Computed values

According to r²SCAN, TiNbMnRu in P4mm, #99 has an optical dielectric constant (real part, 633 nm) of 19 and an imaginary part of the dielectric function at 633 nm of 36. According to HSE06, NaCa$_{2}$AcS$_{4}$ in P2/m, #10 has a computed smallest direct band-gap energy E$_{g}$,dir of 2.72 eV, a bandgap calculated with spin–orbit coupling (SOC) of 2.71 eV and a computed direct band gap with SOC of 2.71 eV. At the r²SCAN level, Sc$_{3}$Sn in Pm$\bar{3}$m, #221 shows a bandgap calculated with spin–orbit coupling (SOC) of 0.00 eV. According to r2SCAN+rVV10, CsLiMgS$_{2}$ in I$\bar{4}$m2, #119 has an electron density-of-states effective mass of 0.46 m_0, an effective DOS N$_{c}$ (T = 300 K) of 7.9e+18 cm^-3, an energy offset of the second conduction band from the first of 0.65 eV, an effective mass of a hole (m*$_{h}$) of 2.1 m_0, a hole DOS mass m$_{dh}$ of 4.9 m_0 and an effective density of states in the valence band at 300 K of 2.7e+20 cm^-3. According to r²SCAN, LaAgPb in P63mc has a closest Ag–Pb contact distance of 2.91 Å and a closest La–Ag contact distance of 3.24 Å. According to r2SCAN+rVV10, Ni$_{2}$Al$_{2}$Se$_{5}$ in P$\bar{3}$m1, #164 has a basal-plane hole effective mass of 0.84 m_0. At the HSE06 level, AgCoCl$_{4}$ in P2/c, #13 shows a maximum absolute local magnetic moment on Co (atomic-sphere integration) of 2.69 μ_B, a maximum absolute local magnetic moment on Ag (atomic-sphere integration) of 0.41 μ_B and a maximum absolute local magnetic moment on Cl (atomic-sphere integration) of 0.18 μ_B. According to r²SCAN, YNi2Si in Pnma has a bulk modulus of 138 GPa.